Calculated properties

RPBE//rev-vdW-DF2 predicts that the dissociation of adsorbed N2H4 into adsorbed NH2NH and H on the Ru(0001) surface precovered with 1.9 MeCp ligands per nm² (slab cell with a surface area of 1.59 nm²) (remark: any barrier to entering the layer is left out) has an E_TS − E(gas-phase reactant) of 0.56 eV.

rev-vdW-DF2 predicts that the conversion of one adsorbed N2H4 to 2 adsorbed NH2 species on the molybdenum (321) surface precovered by CH2CHCH2 at an areal density of 2.7 per nm² (slab cell with a surface area of 1.11 nm²) (remark: this method missed its lab check on clean surfaces' barriers; any barrier to entering the layer is left out) has an E_TS − E(gas-phase reactant) of -1.26 eV.

optB88-vdW//rev-vdW-DF2 predicts that N2H4* dissociation to NH2NH* + H* on CH2CHCH2/Rh(211) with 2.8 CH2CHCH2 species/nm² (slab cell with a surface area of 1.07 nm²) (remark: the same calculation in rev-vdW-DF2 missed its lab check on clean surfaces' barriers; any barrier to entering the layer is left out) has an E_TS − E(gas-phase reactant) of -0.53 eV.

RPBE//rev-vdW-DF2 predicts that Ir(acac)3* → Ir(acac)2* + acac* on Ir(100) (acac: acetylacetonate) (remark: DFT didn't follow the whole path) has an E_TS − E(gas-phase reactant) of 2.27 eV.

RPBE//rev-vdW-DF2 gives the elementary step SiH3N(CH3)2* → SiH2N(CH3)2* + H* on the Si termination of tetragonal WSi2(112) at 14.5 nm⁻² F precoverage (slab cell with a surface area of 1.24 nm²) (remark: the layer has a lower arrangement that the search missed; the surface itself rearranges; the layer rearranges into a higher form than its reference, and a lower one may exist; may include a further rebuilding of the surface; any barrier to entering the layer is left out) an E_TS − E(gas-phase reactant) of 2.16 eV.